Simulation summary

crystal & case & functional & remark & result \\
\hline
the reaction Ru(EtCp)(dmpd)* → Ru(cyclo[C(CHCH3)CHCHCHCH])(dmpd)* + H* on Ru(0001) precovered with 7.5 NH per nm² & 1.59 nm² cell, dmpd: 2,4-dimethylpentadienyl & harmonic transition-state theory on RPBE//rev-vdW-DF2 & may be too fast, as any rise to the separated fragments isn't counted; the reactant is unbound in this method, so this means little & log10 of the forward rate constant in s⁻¹ at 200 °C -3.1; log10 of the forward rate constant in s⁻¹ at 300 °C -0.5; log10 of the forward rate constant in s⁻¹ at 400 °C 1.4 \\
c-[CCH$_{2}$CH$_{2}$CCHCH$_{2}$CH$_{2}$CH]* + O* → c-[CCCH$_{2}$CH$_{2}$CCHCH$_{2}$CH$_{2}$]* + OH* on Ir(211) & - & harmonic transition-state theory on optB88-vdW//rev-vdW-DF2 & the same calculation in rev-vdW-DF2 missed its lab check on barriers; a much lower path may exist & log10 of the forward rate constant in site⁻¹ s⁻¹ at 200 °C and unit coverages -5.9; log10 of the forward rate constant in site⁻¹ s⁻¹ at 300 °C and unit coverages -2.6; log10 of the forward rate constant in site⁻¹ s⁻¹ at 400 °C and unit coverages -0.3; common logarithm of the rate constant of the back reaction in s⁻¹ per site, at 300 °C and unit coverages -7.5 \\
the reaction CHC* → CH* + C* on Si-terminated hexagonal MoSi2(10-11) & - & harmonic transition-state theory on RPBE//rev-vdW-DF2 & - & log10 of the forward rate constant in s⁻¹ at 200 °C -6.7; log10 of the forward rate constant in s⁻¹ at 300 °C -3.2; log10 of the forward rate constant in s⁻¹ at 400 °C -0.7; common logarithm of the rate constant of the back reaction in s⁻¹ per site, at 300 °C and unit coverages -2.0 \\
reaction TiCpCl3* + H* → TiCl3* + CpH* on Al-terminated Al3Ti(110) & - & harmonic transition-state theory on optB88-vdW//rev-vdW-DF2 & the same calculation in rev-vdW-DF2 missed its lab check on barriers; the path may rise further; a lower minimum lies just before the saddle; only an estimate, as no saddle converged & log10 of the forward rate constant in site⁻¹ s⁻¹ at 200 °C and unit coverages 11.8; log10 of the forward rate constant in site⁻¹ s⁻¹ at 300 °C and unit coverages 11.8; log10 of the forward rate constant in site⁻¹ s⁻¹ at 400 °C and unit coverages 11.8 \\
loss of one F atom from adsorbed AlF$_{2}$ to the surface, forming AlF* and F*, on Al-terminated RuAl(100) & - & harmonic transition-state theory on r2SCAN+rVV10//rev-vdW-DF2 & the same calculation in rev-vdW-DF2 missed its lab check on barriers & log10 of the forward rate constant in s⁻¹ at 200 °C 4.6; log10 of the forward rate constant in s⁻¹ at 300 °C 6.1; log10 of the forward rate constant in s⁻¹ at 400 °C 7.1; common logarithm of the rate constant of the back reaction in s⁻¹ per site, at 300 °C and unit coverages 10.4 \\
cyclo[CH$_{2}$CH$_{2}$CH$_{2}$CH$_{2}$CHCH]* → cyclo[CH$_{2}$CH$_{2}$CH$_{2}$CHCHCH]* + H* on Mo(321) & - & harmonic transition-state theory on r2SCAN+rVV10//rev-vdW-DF2 & the same calculation in rev-vdW-DF2 missed its lab check on barriers & log10 of the forward rate constant in s⁻¹ at 200 °C 10.6; log10 of the forward rate constant in s⁻¹ at 300 °C 11.1; log10 of the forward rate constant in s⁻¹ at 400 °C 11.4; common logarithm of the rate constant of the back reaction in s⁻¹ per site, at 300 °C and unit coverages 2.6; log10 of the reaction probability per gas-surface collision at 300 °C 0.0 \\
the reaction COOH* → CO2* + H* on Si-terminated TaSi2(10-12) & - & harmonic transition-state theory on r2SCAN+rVV10//rev-vdW-DF2 & the same calculation in rev-vdW-DF2 missed its lab check on barriers & log10 of the forward rate constant in s⁻¹ at 200 °C 6.2; log10 of the forward rate constant in s⁻¹ at 300 °C 7.4; log10 of the forward rate constant in s⁻¹ at 400 °C 8.3 \\
O$_{2}$* → 2 O* on O-precovered Rh(111) (6.0 O/nm²) & in-plane cell area 1.01 nm² & harmonic transition-state theory on RPBE//rev-vdW-DF2 & - & log10 of the forward rate constant in s⁻¹ at 200 °C 8.6; log10 of the forward rate constant in s⁻¹ at 300 °C 9.4; log10 of the forward rate constant in s⁻¹ at 400 °C 9.9; common logarithm of the rate constant of the back reaction in s⁻¹ per site, at 300 °C and unit coverages -5.8 \\
reaction IrCp(CO)2* → Ir(CO)2* + (Cp)* on Si-terminated IrSi(011) (axes b < a < c) & - & harmonic transition-state theory on r2SCAN+rVV10//rev-vdW-DF2 & the same calculation in rev-vdW-DF2 missed its lab check on barriers & log10 of the forward rate constant in s⁻¹ at 200 °C 12.2; log10 of the forward rate constant in s⁻¹ at 300 °C 12.4; log10 of the forward rate constant in s⁻¹ at 400 °C 12.6; common logarithm of the rate constant of the back reaction in s⁻¹ per site, at 300 °C and unit coverages 2.6; log10 of the reaction probability per gas-surface collision at 300 °C 0.0 \\
the reaction CH3N(CH2)CH2CHN(CH3)CH3* → CH3N(CH2)CH2CHN(CH2)CH3* + H* on Co/Si-terminated CoSi(100) & - & harmonic transition-state theory on rev-vdW-DF2 & this method missed its lab check on barriers & log10 of the forward rate constant in s⁻¹ at 200 °C 6.6; log10 of the forward rate constant in s⁻¹ at 300 °C 7.8; log10 of the forward rate constant in s⁻¹ at 400 °C 8.7; common logarithm of the rate constant of the back reaction in s⁻¹ per site, at 300 °C and unit coverages 10.2 \\
surface step cyclo[CH(CH$_{2}$CH$_{3}$)CH$_{2}$CH$_{2}$CH$_{2}$CH$_{2}$]* → cyclo[C(CH$_{2}$CH$_{3}$)CH$_{2}$CH$_{2}$CH$_{2}$CH$_{2}$]* + H* on the Ru/Si-terminated CsCl-type RuSi(110) surface & - & harmonic transition-state theory on optB88-vdW//rev-vdW-DF2 & the same calculation in rev-vdW-DF2 missed its lab check on barriers & log10 of the forward rate constant in s⁻¹ at 200 °C -2.5; log10 of the forward rate constant in s⁻¹ at 300 °C 0.1; log10 of the forward rate constant in s⁻¹ at 400 °C 1.9; common logarithm of the rate constant of the back reaction in s⁻¹ per site, at 300 °C and unit coverages 5.3; log10 of the reaction probability per gas-surface collision at 300 °C -9.9 \\
the reaction MoNF2* + H* → MoNF* + HF* on Mo/N-terminated β-Mo2N(001) & - & harmonic transition-state theory on RPBE//rev-vdW-DF2 & - & log10 of the forward rate constant in site⁻¹ s⁻¹ at 200 °C and unit coverages -3.8; log10 of the forward rate constant in site⁻¹ s⁻¹ at 300 °C and unit coverages -0.6; log10 of the forward rate constant in site⁻¹ s⁻¹ at 400 °C and unit coverages 1.6; common logarithm of the rate constant of the back reaction in s⁻¹ per site, at 300 °C and unit coverages 9.4 \\
SiCl$_{3}$I(ads) → SiCl$_{3}$(ads) + I(ads) on Si-terminated C54-phase TiSi$_{2}$(111) & - & harmonic transition-state theory on optB88-vdW//rev-vdW-DF2 & the same calculation in rev-vdW-DF2 missed its lab check on barriers & log10 of the forward rate constant in s⁻¹ at 200 °C 9.8; log10 of the forward rate constant in s⁻¹ at 300 °C 10.3; log10 of the forward rate constant in s⁻¹ at 400 °C 10.6; common logarithm of the rate constant of the back reaction in s⁻¹ per site, at 300 °C and unit coverages 0.8; log10 of the reaction probability per gas-surface collision at 300 °C -1.8 \\
the reaction CCHCC* → CHC* + C2* on W(110) & - & harmonic transition-state theory on RPBE//rev-vdW-DF2 & - & log10 of the forward rate constant in s⁻¹ at 200 °C 9.7; log10 of the forward rate constant in s⁻¹ at 300 °C 10.2; log10 of the forward rate constant in s⁻¹ at 400 °C 10.6; common logarithm of the rate constant of the back reaction in s⁻¹ per site, at 300 °C and unit coverages -1.4 \\
Ta(NH$_{2}$)Cl$_{2}$_ad + H_ad → Ta(NH$_{2}$)Cl_ad + HCl_ad on TaN(10-11) (ε phase, N-terminated) & - & harmonic transition-state theory on r2SCAN+rVV10//rev-vdW-DF2 & the same calculation in rev-vdW-DF2 missed its lab check on barriers; a much lower path may exist; the saddle is mainly another motion than the bond's breaking; a reactant or product has no intact minimum & log10 of the forward rate constant in site⁻¹ s⁻¹ at 200 °C and unit coverages -21.4; log10 of the forward rate constant in site⁻¹ s⁻¹ at 300 °C and unit coverages -15.1; log10 of the forward rate constant in site⁻¹ s⁻¹ at 400 °C and unit coverages -10.7 \\
the reaction Al(N(CH3)2)(hfac)* → Al(hfac)* + N(CH3)2* on Al-terminated θ-CuAl2(001) & hfac: hexafluoroacetylacetonate & harmonic transition-state theory on rev-vdW-DF2 & this method missed its lab check on barriers; the barrier may be far too high, as the path may not begin at the reactant's lowest pose & log10 of the forward rate constant in s⁻¹ at 200 °C -0.4; log10 of the forward rate constant in s⁻¹ at 300 °C 2.0; log10 of the forward rate constant in s⁻¹ at 400 °C 3.7; common logarithm of the rate constant of the back reaction in s⁻¹ per site, at 300 °C and unit coverages 9.1 \\